Computed values

Y₂Fe₃Al in No. 194, neutral interstitial H, simulation box of 36 atoms
functional: BEEF-vdW
N(E) within ~0.4 eV of EF: 0.922 states/eV per atom
near-EF spin polarization: -31.87 %
net spin magnetisation per cell: 23.48 Bohr magnetons
largest single-site spin moment (m_max): 1.703 Bohr magnetons

B2 PdAl in No. 221, substitutional Ga impurity at the Pd site, 12.5% Ga doping
functional: MS-B86bl
N(E) within ~0.4 eV of EF: 0.265 states/eV per atom